Task: estimate the r2SCAN with a full core hole result for an O atom (of a hydroxyl; neighbours Zn at 2.02 Å (which has 5 O), In at 2.17 Å (6 O), Zn at 2.18 Å (5 O); H at 0.981 Å; 0.98 Å from the defect) at interstitial H (charge +1; as a hydroxyl; nearest metals Zn at 2.4 Å, Ga at 2.4 Å, In at 2.4 Å, Zn at 2.6 Å and In at 2.7 Å) in amorphous In-Ga-Zn oxide (In:Ga:Zn = 2:1:3) (1 eV broadening, energy scale calibrated to ZnO's measured peak) (remark: not checked against measurements; a learned potential made the glass; includes a lasting rearrangement of the glass).
Answer: oxygen K-edge photoabsorption cross section at peak 1 of 2 1.41 Mb and absolute height of the 2nd of 2 peaks in the oxygen K-edge absorption spectrum 1.08 Mb

Task: estimate the LAK with a full core hole on r2SCAN geometries result for an O atom (neighbours Ga at 1.85 Å (which has 4 O), Zn at 1.98 Å (4 O), Zn at 1.98 Å (4 O), Zn at 2.33 Å (5 O)) in amorphous gallium-zinc oxide (1:5 Ga:Zn) (undefected host, quenched structure no. 7, broadening width 1 eV, energies corrected to reproduce the experimental peak in ZnO) (remark: not checked against measurements; a learned potential made the glass).
Answer: oxygen K-edge photoabsorption cross section at peak 1 of 2 1.09 Mb and absolute height of the 2nd of 2 peaks in the oxygen K-edge absorption spectrum 0.38 Mb

Task: estimate the r2SCAN with half a core hole result for an O atom (neighbours Ga at 1.90 Å (which has 4 O), Zn at 2.06 Å (4 O), In at 2.10 Å (4 O), In at 2.29 Å (5 O); 2.2 Å from the defect) at an O vacancy (charge +2; the missing O was bonded to 2 In, 1 Ga and 1 Zn; nearest metals In at 2.1 Å, Zn at 2.3 Å, Ga at 2.5 Å, In at 2.7 Å and In at 3.4 Å) in amorphous mixed oxide of indium, gallium and zinc in the atomic proportions 4:2:3 (convolved with a 1 eV broadening function, energies calibrated on the observed peak of ZnO) (remark: not checked against measurements; a learned potential made the glass).
Answer: oxygen K-edge photoabsorption cross section at peak 1 of 4 0.98 Mb, absolute height of the 2nd of 4 peaks in the oxygen K-edge absorption spectrum 0.97 Mb, O K-edge XANES peak cross-section (peak 3 of 4) 0.92 Mb and O K-edge absorption cross section at the 4th of 4 peaks 0.59 Mb

Task: estimate the r2SCAN with a full core hole result for an O atom (of a hydroxyl; neighbours Ga at 1.89 Å (which has 4 O), Ga at 2.03 Å (6 O); H at 0.974 Å; 0.97 Å from the defect) at interstitial H (charge +1; as a hydroxyl; nearest metals Ga at 2.3 Å, Ga at 2.5 Å, Ga at 2.5 Å, Ga at 2.7 Å and Ga at 3.2 Å) in amorphous indium-gallium oxide (1:5 In:Ga) (convolved with a 1 eV broadening function, energies calibrated on the observed peak of ZnO) (remark: not checked against measurements; a learned potential made the glass).
Answer: oxygen K-edge photoabsorption cross section at peak 1 of 3 1.57 Mb, absolute height of the 2nd of 3 peaks in the oxygen K-edge absorption spectrum 1.04 Mb and O K-edge XANES peak cross-section (peak 3 of 3) 0.58 Mb